First-principles data

Formula, Space group, System, Theory, Result
Hf₂TaSe₆, P3̄m1, -, rev-vdW-DF2, "near-Fermi-level density of states (DOS, window half-width ≈ 0.2 eV) 0.301 states/eV per atom"
Al₃As₂Sb, P3m1, -, SevenNet-l3i5 (machine-learned potential), bulk modulus B_0 58 GPa
WMo₃S₅Se₃, Pm, +6.75% [010]/[001] shear strain, PBE+D3(BJ), lowest ω_opt(Γ) (< 0 if imaginary) 20.43 1/cm
Hg₃SSeTe, P3m1, -, PBE, bulk modulus B_0 40 GPa